1. W2TiSi2C5 (#160), +3% uniaxial strain along [0001]: r2SCAN (remark: without LO-TO splitting) ω_max(Γ) 769 cm-1
2. MnGaO3 (#194): r2SCAN (remark: without LO-TO splitting) ω_max(Γ) 661 cm-1
3. Mg2Ta2O7 (#12): HSEsol (remark: without LO-TO splitting) ω_max(Γ) 980 cm-1
4. Al3GaO6 (#7), +2% uniaxial strain along [010], other dimensions held: r2SCAN (remark: without LO-TO splitting) ω_max(Γ) 763 cm-1